Calculated properties

When orthorhombic CuNaSe (Cmcm) (external pressure of 4 GPa) is calculated with DFT (r2SCAN), the low-frequency dielectric constant is 9.7.
When tetragonal ZnCu2Sc3 (P4/mmm) (uniaxial [110] strain of -1%) is calculated with rMS-RPBEl, the average DOS within approximately ±0.2 eV of the Fermi level is 0.660 states/eV per atom, the strain energy per atom is 0.921 meV per atom and the applied uniaxial stress (σ > 0 for tension) is -1.248 GPa.
We ran vdW-DF3-opt1 on PbWO3 (Pm-3m) (remark: without LO-TO splitting) and found that its highest optical phonon frequency at Γ is 574 cm-1.
We ran DFT (PBEsol) on tetragonal Li2KPS4 (I-42m) and found that its electron band mass is 0.58 mₑ.